Computed values

sub-surface interstitial oxygen below tetragonal MoSi2(110) with Mo/Si termination (9.3 O/nm² adlayer (5 per cell), weakest-bound atom placed in its most stable position 2.15 to 4.3 Å beneath the surface, all others adsorbed) was studied in r2SCAN+rVV10 on rescaled rev-vdW-DF2 geometries (remark: the same calculation in rev-vdW-DF2 missed its lab check on pure metals), where its energy relative to the adsorbed state O* equals 3.28 eV.
Within r2SCAN+rVV10 on rescaled rev-vdW-DF2 geometries, interstitial oxygen just below the aluminum-terminated (001) surface of θ-phase CuAl2 (5.5 O/nm² adlayer (4 per cell), weakest-bound atom placed in its most stable position 2.15 to 5 Å beneath the surface, all others adsorbed) (remark: the same calculation in rev-vdW-DF2 missed its lab check on pure metals) is found to have an energy relative to the adsorbed state O* of 1.17 eV.
O at a subsurface interstitial site of the Si-terminated C49-TiSi2(021) surface (axes a < c < b, the most weakly bound atom of an adsorbed layer of 9.8 O atoms/nm² (8 per cell), with the others left on the surface, most stable site up to 2.37 Å deep) was studied in RPBE on rescaled rev-vdW-DF2 geometries (remark: the same calculation in rev-vdW-DF2 missed its lab check on pure metals; the real surface would probably be partly covered by its own adatoms; the layer reconstructs the surface, and other reconstructions may be lower; a whole plane shifted sideways, so it may depend on the slab's size; metastable, as a structure with another adatom moved lies over 1 eV lower), where its energy relative to the adsorbed state O* equals 0.79 eV.
interstitial oxygen just below the Si/Ti-terminated (0001) surface of Ti5Si3 (O coverage 4.2 atoms/nm² (2 per cell), most weakly bound atom at its most stable subsurface site within 2.15 Å of the surface, the rest staying adsorbed) was studied in BEEF-vdW on rescaled rev-vdW-DF2 geometries (remark: the same calculation in rev-vdW-DF2 missed its lab check on pure metals), where its energy relative to the adsorbed state O* equals -1.28 eV.
interstitial O in the subsurface of Si-terminated ZrSi2(021) (axes c < a < b, the most weakly bound atom of an adsorbed layer of 9.8 O atoms/nm² (6 per cell), with the others left on the surface, most stable site 2.58 to 5.16 Å deep) was studied in BEEF-vdW on rescaled rev-vdW-DF2 geometries (remark: the same calculation in rev-vdW-DF2 missed its lab check on pure metals), where its energy relative to the adsorbed state O* equals 2.09 eV.
Within RPBE on rescaled rev-vdW-DF2 geometries, subsurface O interstitial in Ru/Si-terminated RuSi(110) with the CsCl structure (O coverage 9.6 atoms/nm² (7 per cell), most weakly bound atom at its most stable subsurface site within 2.15 Å of the surface, the rest staying adsorbed) (remark: the same calculation in rev-vdW-DF2 missed its lab check on pure metals; the layer reconstructs the surface, and other reconstructions may be lower; a whole plane shifted sideways, so it may depend on the slab's size; metastable, as a structure with another adatom moved lies lower; reference state: metastable, as a structure with another adatom moved lies lower) is found to have an energy relative to the adsorbed state O* of 0.91 eV.